DFT results

We ran r²SCAN with HSE06 band edges on the point defect $\mathrm{S_{N}}$ in Ca$_{4}$SiN$_{4}$ in P2$_{1}$/c (site 4e at 0.4 0.53 0.6, in the growth that favours it most) (remark: further charges may be stable) and found that its formation energy E$_{f}$ of the defect with charge +1 for a Fermi level at the top of the valence band is -0.20 eV. When the 193Ir Mössbauer spectrum of Y2Ir2Ga in C2/c is calculated with DFT-r2SCAN, the quadrupole splitting (QS) at the Ir site is -5.65 mm/s, the EFG tensor eigenvalue V$_{zz}$ for Ir is -32.8 ×10²¹ V/m² and the η$_{Q}$(Ir) is 0.85. We ran DFT-r2SCAN on sodalite-type Cd$_{4}$Al$_{6}$O$_{12}$S (at 300 K) and found that its lattice thermal conductivity is 8.9 W/m-K, its κ$_{lat}$ without phonon-isotope scattering is 9.0 W/m-K, its κ$_{ph}$ with boundary scattering for 100 nm grains is 3.9 W/m-K, its lattice thermal diffusivity α$_{L}$ is 4.5 mm²/s and its heat-capacity-weighted anharmonic linewidth-to-frequency ratio in percent is 1.2. When the 193Ir Mössbauer resonance in Ti-Ir-Zn-Sn compound TiIr$_{4}$Zn$_{2}$Sn in P4/mmm is calculated with DFT-r2SCAN, the quadrupole splitting (QS) at the Ir site is 1.75 mm/s, the EFG tensor eigenvalue V$_{zz}$ for Ir is 11.3 ×10²¹ V/m² and the η$_{Q}$(Ir) is 0.19.